With r2SCAN meta-GGA, we obtain for Ag2HfO3 (space group Cm, No. 8) a net magnetic moment of 0.00 μB per atom.
With r2SCAN meta-GGA, we obtain for Sr4O2(SO4)S (space group P2_1, No. 4) a net magnetic moment of 0.00 μB per atom.
Calculations on HgSc5Cr5F30 (space group P1) with r²SCAN+U (remark: the magnetic order is undecided) yield a net magnetic moment of 0.07 μB per atom.
With r2SCAN meta-GGA, we obtain for V4CP2 (space group P-62m, No. 189) a net magnetic moment of 0.00 μB per atom.
With r2SCAN meta-GGA, we obtain for Ac3Fe2Ge6 (space group P-4m2, No. 115) (remark: the magnetic order is undecided) a net magnetic moment of 0.06 μB per atom.
With r2SCAN meta-GGA, we obtain for Bi2SnO6 (space group Pna2_1, No. 33) a net magnetic moment of 0.00 μB per atom.
With r2SCAN meta-GGA, we obtain for Er2LuC2 (space group P-3m1, No. 164) (remark: 4f moments left out; the magnetic order is undecided) a net magnetic moment of 0.12 μB per atom.
Calculations on FeTiAsSe2 (space group P2/m, No. 10) with r²SCAN+rVV10 yield a net magnetic moment of 0.20 μB per atom.
Calculations on Zn2In2Se5 (space group Pm, No. 6) with r²SCAN+rVV10 yield a net magnetic moment of 0.00 μB per atom.
With r2SCAN meta-GGA, we obtain for TiW (space group Pm-3m, No. 221) a net magnetic moment of 0.00 μB per atom.
With r2SCAN meta-GGA, we obtain for yttrium nickelate (YNiO3) (space group P1, No. 1) a net magnetic moment of 0.07 μB per atom.
Calculations on MoRh2Cu (space group P2/m) with r2SCAN meta-GGA yield a net magnetic moment of 0.00 μB per atom.
Calculations on Mn2NF (space group Cmmm, No. 65) with r2SCAN meta-GGA (remark: the magnetic order is undecided) yield a net magnetic moment of 0.09 μB per atom.
With r2SCAN meta-GGA, we obtain for Hf2Ga2N (space group P-3m1, No. 164) a net magnetic moment of 0.00 μB per atom.
With r²SCAN+rVV10, we obtain for BiSnGeO5 (space group P2_1, No. 4) a net magnetic moment of 0.00 μB per atom.
Calculations on Fe3Pd (space group Fm-3m, No. 225) with r2SCAN meta-GGA yield a net magnetic moment of 2.31 μB per atom.
With r2SCAN meta-GGA, we obtain for LiCaP (space group Pnma) a net magnetic moment of 0.00 μB per atom.
With r2SCAN meta-GGA, we obtain for Cu5MoO4 (space group C2/c) a net magnetic moment of 0.00 μB per atom.
Calculations on ScAg3Sb2 (space group R-3m, No. 166) with r²SCAN+rVV10 yield a net magnetic moment of 0.00 μB per atom.
With r2SCAN meta-GGA, we obtain for aluminum fluoride (AlF3) (space group P4_12_12, No. 92) a net magnetic moment of 0.00 μB per atom.
Calculations on Ag2CuPO4 (space group P2_1/m, No. 11) with r²SCAN+rVV10 yield a net magnetic moment of 0.00 μB per atom.
With r2SCAN meta-GGA, we obtain for TiTaN3 (space group Cmcm, No. 63) a net magnetic moment of 0.00 μB per atom.
With r²SCANh, we obtain for Cu6B12O25 (space group C2, No. 5) (remark: the magnetic order is undecided) a net magnetic moment of 0.05 μB per atom.
Calculations on NaFe4In2SbO12 (space group Pmna, No. 53) with r²SCAN+U yield a net magnetic moment of 0.00 μB per atom.